Simulation summary

crystal	space group	case	method	remark	surface energy [J/m^2]
L10 CoPt	P4/mmm	(201) surface	r²SCAN	-	2.05
PbY₈Ta₃O₂₁	C2, No. 5	(111̄)-oriented surface	r²SCAN	may be polar	1.21
MgZrRh₂	P6₃/mmc, No. 194	(101̄0)-oriented surface	r²SCAN	-	1.65
Ni₄B₃	C222₁, No. 20	(011)-oriented surface, nonmagnetic calculation	r²SCAN	-	2.33